| formula | symmetry | method | result |
|---|---|---|---|
| In6Ga | #12 | r²SCAN | states at the Fermi level per eV per atom of its element (In 5s) 0.098; states at the Fermi level per eV per atom of its element (In 5p) 0.35; states at the Fermi level per eV per atom of its element (Ga 4s) 0.081; states at the Fermi level per eV per atom of its element (Ga 4p) 0.37 |
| Sc2Pt2InAl3 | #8 | r²SCAN | states at the Fermi level per eV per atom of its element (Sc 3d) 0.68; states at the Fermi level per eV per atom of its element (Pt 5d) 0.14; states at the Fermi level per eV per atom of its element (In 5s) 0.019; states at the Fermi level per eV per atom of its element (In 5p) 0.25; states at the Fermi level per eV per atom of its element (Al 3p) 0.24 |
| Co2GaAl | #225 | r²SCAN | states at the Fermi level per eV per atom of its element (Co 3d) 0.31; states at the Fermi level per eV per atom of its element (Ga 4s) 0.007; states at the Fermi level per eV per atom of its element (Ga 4p) 0.090; states at the Fermi level per eV per atom of its element (Al 3p) 0.073 |
| Y8SiTe4S3 | R-3m | r2SCAN+rVV10 | states at the Fermi level per eV per atom of its element (Y 4d) 0.66; states at the Fermi level per eV per atom of its element (Si 3p) 0.11; states at the Fermi level per eV per atom of its element (Te 5s) 0.006; states at the Fermi level per eV per atom of its element (Te 5p) 0.095; states at the Fermi level per eV per atom of its element (S 3p) 0.050 |
| BaLaZn10 | #47 | r²SCAN | states at the Fermi level per eV per atom of its element (Ba 5d) 0.74; states at the Fermi level per eV per atom of its element (La 5d) 0.87; states at the Fermi level per eV per atom of its element (La 4f) 0.11; states at the Fermi level per eV per atom of its element (Zn 3d) 0.006 |
| AgIn4Ga5 | #5 | r²SCAN | states at the Fermi level per eV per atom of its element (Ag 4d) 0.064; states at the Fermi level per eV per atom of its element (In 5s) 0.10; states at the Fermi level per eV per atom of its element (In 5p) 0.29; states at the Fermi level per eV per atom of its element (Ga 4s) 0.072; states at the Fermi level per eV per atom of its element (Ga 4p) 0.33 |
| ScNbNi14 | #123 | r²SCAN | states at the Fermi level per eV per atom of its element (Sc 3d) 0.21; states at the Fermi level per eV per atom of its element (Nb 4d) 0.43; states at the Fermi level per eV per atom of its element (Ni 3d) 1.09 |
| Sc5Mg4Rh | P4/mmm | r²SCAN | states at the Fermi level per eV per atom of its element (Sc 3d) 1.14; states at the Fermi level per eV per atom of its element (Rh 4d) 0.56 |
| MnNi9Zn2 | #123 | r²SCAN | states at the Fermi level per eV per atom of its element (Mn 3d) 0.39; states at the Fermi level per eV per atom of its element (Ni 3d) 0.68; states at the Fermi level per eV per atom of its element (Zn 3d) 0.025 |
| EuCdP2O7 | #2 | r²SCAN | states at the Fermi level per eV per atom of its element (Eu 5d) 0.006; states at the Fermi level per eV per atom of its element (Eu 4f) 2.04; states at the Fermi level per eV per atom of its element (Cd 4d) 0.00; states at the Fermi level per eV per atom of its element (P 3p) 0.001; states at the Fermi level per eV per atom of its element (O 2p) 0.002 |
| YPd3 | #194 | r²SCAN | states at the Fermi level per eV per atom of its element (Y 4d) 0.35; states at the Fermi level per eV per atom of its element (Pd 4d) 0.093 |
| Sr2Pd3Zn5 | #72 | r²SCAN | states at the Fermi level per eV per atom of its element (Sr 4d) 0.53; states at the Fermi level per eV per atom of its element (Pd 4d) 0.16; states at the Fermi level per eV per atom of its element (Zn 3d) 0.008 |
| KCuCrSe3 | #11 | r²SCAN | states at the Fermi level per eV per atom of its element (Cu 3d) 0.33; states at the Fermi level per eV per atom of its element (Cr 3d) 0.19; states at the Fermi level per eV per atom of its element (Se 4p) 0.35 |
| Cu3MnS4 | #121 | r²SCAN | states at the Fermi level per eV per atom of its element (Cu 3d) 0.41; states at the Fermi level per eV per atom of its element (Mn 3d) 0.42; states at the Fermi level per eV per atom of its element (S 3p) 0.46 |
| La2Se5 | #63 | r2SCAN+rVV10 | states at the Fermi level per eV per atom of its element (La 5d) 0.022; states at the Fermi level per eV per atom of its element (La 4f) 0.017; states at the Fermi level per eV per atom of its element (Se 4p) 0.19 |
| YMg11Cu | #12 | r²SCAN | states at the Fermi level per eV per atom of its element (Y 4d) 1.35; states at the Fermi level per eV per atom of its element (Cu 3d) 0.048 |